With DFT-PBEsol, we obtain for monoclinic Mg2Zn2CdS5 in Cm, no. 8 a B0 of 65 GPa.